r²SCAN predicts that orthorhombic Ti11PbAu4 in Immm (closely spaced dopants) has a d_min(Pb–Pb) of 2.871 angstrom.
r²SCAN predicts that monoclinic Mg7PbGe4 in C2/m (closely spaced dopants) has a d_min(Pb–Pb) of 3.081 angstrom.